Compound	System	Theory	Remark	Result
low (α) cristobalite SiO2(101) with 4.9 Si-H per nm²	O atom (in C2H5O2; bonded to C, and to Si of the surface) of reacted acetic acid (turned into C2H5O2 (with H from the slab, on Si)), adsorbed at an areal density of 0.61/nm²	PBEsol ΔSCF on r²SCAN+rVV10 geometries	not checked against measurements; other products may be lower	O 1s XPS chemical shift referenced to the O atom bonded to C in the free AcOH molecule -0.64 eV
amorphous indium-zinc oxide (2:1 In:Zn)	O atom (neighbours Zn at 1.98 Å (which has 4 O), In at 2.15 Å (5 O), In at 2.21 Å (6 O), In at 2.22 Å (5 O)), undefected host, quenched structure no. 8	LAK ΔSCF on r²SCAN geometries	not checked against measurements; a learned potential made the glass	core-electron binding energy shift ΔCEBE of O 1s from the O mean in the defect-free film 0.02 eV
a-Hf0.5Zr0.5O2-coated a-SiO2	O atom (bonded to 2 Hf at 2.05 to 2.21 Å and 2 Zr at 2.14 to 2.83 Å; 4.9 Å from the defect's centre; 2.8 Å into the amorphous Hf0.5Zr0.5O2 from the interface) at an O vacancy (charge +2; 5.6 Å into the amorphous Hf0.5Zr0.5O2 from the interface) in a stack	HSE06 ΔSCF	atoms' shifts narrowly missed their lab check; one small model of the interface; includes a wider rearrangement of the stack	O 1s core-level shift with respect to the mean binding energy in the interior of a-Hf0.5Zr0.5O2 without the defect 0.10 eV
m-hafnia	carbon–tantalum complex (C_O–Ta_Hf), charge +3, on the O site with 3 Hf at 2.04 to 2.14 Å, atom: O with 1 C at 1.52 Å, 1 Ta at 2.11 Å and 2 Hf at 2.33 to 2.51 Å, 1.5 Å from the defect	PBEsol ΔSCF on r²SCAN geometries	such values missed their lab check	oxygen 1s core-electron binding energy minus its value at the same site in the defect-free lattice 2.22 eV; O 1s BE shift referenced to the mean over O sites in the pristine host 1.98 eV
(0001) face of hexagonal-phase La2O3 after hydroxylation, with OH at an areal density of 10.0 nm⁻²	O atom (in C7H12HfNO; bonded to H and Hf, and to La of the surface; accepting an H bond from O) of the adsorbed product of the step O-Hf(C5H5)(NMe2)2* + H2O → O-Hf(C5H5)(NMe2)(OH)* + HNMe2 (earlier: HfCp(NMe2)3 binds at O-H and loses NMe2 as HNMe2), adsorbed at an areal density of 0.83/nm²	PBEsol ΔSCF on r²SCAN+rVV10 geometries	not checked against measurements; one of several forms of this termination; the surface is metastable, as it has a lower form; the product may have lower forms; a little less sure, as it converged slowly	O 1s CLS relative to O coordinated to 2 H in an isolated H2O molecule -4.85 eV
H-terminated Ge(100)-(2×1) (one H per dimer atom)	O atom (in HO3Ru; bonded to Ru) of reacted RuO4 (split into GeHO3Ru (with GeH from the slab, on Ge) and O (on Ge)), adsorbed at an areal density of 0.78/nm²	HSE06 ΔSCF on r²SCAN+rVV10 geometries	not checked against measurements; other products may be lower; less sure, as electrons probably drifted into a level that the hole pulls down	O 1s XPS chemical shift referenced to the O atom bonded to Ru in the free RuO4 molecule -4.28 eV
amorphous Al2O3 on amorphous InGaZnO4	O atom (bonded to 2 Al at 1.70 to 1.77 Å with an angle of 133°; 2.2 Å from the defect's centre; 2.2 Å into the amorphous Al2O3 from the interface) at an O vacancy (charge 0; 0.4 Å into the amorphous Al2O3 from the interface) in a stack	HSE06 ΔSCF	atoms' shifts narrowly missed their lab check; one small model of the interface; includes a wider rearrangement of the stack; not converged with the cell's size	O 1s core-level shift with respect to the mean binding energy in the interior of a-Al2O3 without the defect -1.02 eV
amorphous In-Ga-Zn-O (In:Ga:Zn = 2:3:1)	O atom (neighbours Ga at 1.86 Å (which has 4 O), Ga at 1.95 Å (5 O), In at 2.16 Å (4 O); 3.64 Å from the defect) at interstitial H (charge -1; as H on metal; nearest metals In at 1.7 Å, Zn at 2.7 Å, Zn at 2.9 Å, Ga at 3.3 Å and Ga at 3.8 Å)	r²SCAN ΔSCF	not checked against measurements; a learned potential made the glass; usually not the lowest form at this charge; includes a lasting rearrangement of the glass; without the cell's charged background, about 0.2 eV higher per unit of positive charge	core-electron binding energy shift ΔCEBE of O 1s from the O mean in the defect-free film 0.33 eV